Calculated properties

Formula; Symmetry; Method; Result
Zn3Al4O9; C2/c; r2SCAN meta-GGA; "self-trapping energy of the hole polaron 0.81 eV; depth of the hole polaron level 2.03 eV"
CsPd₃GeSi; P6̄m2; r2SCAN meta-GGA; "density 7.47 g/cc; ΔE vs. competing phases 144 meV atom⁻¹; atomization energy per atom 3.98 eV atom⁻¹; N(EF) 0.27 per eV per atom"
Sc₂CI₂; P3̄m1; r²SCAN+D4; "density 5.06 g/cc; ΔE vs. competing phases 32 meV atom⁻¹"
Zr₂AgH₃; P4/mmm; r2SCAN meta-GGA; compression modulus 128 GPa
NaSc6HfTa2C6Cl6; C2/m; r2SCAN meta-GGA; net magnetic moment μ 0.0 μB per atom
KZr4N5; R-3m; r2SCAN meta-GGA; "Wulff-averaged surface energy 0.94 J/m²; Wulff area fraction of the main facet family 55 %; Wulff shape flatness 2.29; degree of elongation of the equilibrium particle shape 1; sphericity of the equilibrium crystal shape 0.75; formation energy of a 5 nm nanoparticle -1.573 eV atom⁻¹"
MnThGeO₆; P312; r2SCAN meta-GGA; net magnetic moment μ 0.0 μB per atom
(111)-oriented BaAl₄S₇ surface; Pmn2₁; r2SCAN meta-GGA; surface formation energy 0.6 J/m²